Crystal; Symmetry; Case; Method; Result
Ca2GdO3; Immm; -; r2SCAN+rVV10; "density 5.70 g/cm^3; energy relative to competing phases 79 meV per atom; cohesive energy 6.03 eV per atom; D(E_F) 0.21 per eV per atom"
Mg6Se5S; C2/m; (10-1) surface; r²SCAN; surface energy per unit area 0.4 J/m^2
tetragonal zircon bismuth vanadate; -; -; HSE06; ΔE_f -2.0 eV per atom
Zr3Sn2; P4/mbm; -; r²SCAN; "shear elastic modulus 67 GPa; E 167 GPa"